Sc3InO6 [Ia-3], neutral O vacancy, O-rich | r²SCAN | formation energy 5.46 eV
CaCr$_2$O$_4$ [Pnma], neutral vacant O site ($\mathrm{Va_{O}}$), O-rich | r²SCAN+U | formation energy 5.61 eV
Ag3Ta4O12 [Im-3], neutral O vacancy, O-rich | r²SCAN | formation energy 1.61 eV
CaNiFeO(PO$_4$)$_2$ [Pnma], neutral vacant Ni site ($\mathrm{Va_{Ni}}$), Ni-rich | r²SCAN+U | formation energy 4.37 eV
Ca$_4$Zn$_4$As$_2$Te$_3$Se$_2$ [P-3m1], neutral vacant Te site ($\mathrm{Va_{Te}}$), Te-rich | r²SCAN+rVV10 | formation energy 3.78 eV
CsZn4(BO3)3 [P2/c], neutral missing oxygen atom, oxygen-rich environment | r²SCAN | formation energy 4.99 eV
Hf$_5$Ta$_3$W$_4$C$_{12}$ [C2/m], neutral vacant C site ($\mathrm{Va_{C}}$), C-rich | r²SCAN | formation energy 0.89 eV
Ca5TeSe4 [R-3m], neutral Se vacancy, Se-rich | r²SCAN+rVV10 | formation energy 5.24 eV
KSr$_{15}$Ir$_8$Ta$_8$O$_{48}$ [P1], neutral vacant O site ($\mathrm{Va_{O}}$), O-rich | r²SCAN | formation energy 4.38 eV
Mg$_2$Ni$_3$Pt [Cmcm], neutral vacant Mg site ($\mathrm{Va_{Mg}}$), Mg-rich | r²SCAN | formation energy 2.16 eV
BaYCuTe$_2$Se [Cmcm], neutral vacant Te site ($\mathrm{Va_{Te}}$), Te-rich | r²SCAN+rVV10 | formation energy 3.53 eV
TiAs$_2$O$_7$ [C2], neutral vacant O site ($\mathrm{Va_{O}}$), O-rich | HSE06 | formation energy 1.86 eV